Formula, Symmetry, Case, Functional, dNN(In–O) [Å], In–O stretching force constant for the nearest O atom [eV/Å²], 2nd shortest In-O interatomic distance around In [Å], Bond-stretching force constant between indium and its 2nd closest oxygen atom [eV/Å²], 3rd shortest In–O interatomic distance [Å], Spring constant for stretching between indium and the 3rd closest oxygen atom [eV/Å²]
monoclinic ZrO2, -, "In_Zr center, in the q = -1 charge state", HSE06, 2.09, 6.9, 2.13, 5.5, 2.17, 3.9
monoclinic HfO2, "P2_1/c, #14", "In_Hf center, in the q = -1 charge state", HSE06, 2.09, 7.4, 2.11, 6.4, 2.17, 4.3